{"compound": "ordered Cr5Sn0.5Ge0.5", "space_group": "Cmmm", "system": "superlattice period 1 + 1", "method": "GGA-PBEsol", "near-Fermi-level density of states (DOS, window half-width ≈ 0.4 eV) [states/eV per atom]": 0.720}
{"compound": "Pd2AlCu", "space_group": "Pmmm", "system": "3 + 3 superlattice", "method": "SevenNet-0 (machine-learned potential)", "V/N [Å^3/atom]": 14.1}
{"compound": "Ba2Sr2AgAuO4F2", "space_group": "Cm", "system": "superlattice period 2 + 2", "method": "mBJ", "computed bandgap energy [eV]": 3.71}
{"compound": "ordered Zr0.5Ti0.5S", "space_group": "Pmmn", "system": "superlattice period 2 + 2", "method": "r²SCAN", "average bond length from Zr to its 6 closest atoms [Å]": 2.603}